Calculated properties

DFT (r2SCAN) predicts that δ-SnAu (space group P63/mmc, hexagonal) (+2% [1-100] uniaxial strain) (remark: doubtful: the k-mesh, or the interpolation on it, may be too coarse) has a min. Au–1NN distance of 2.787 Å.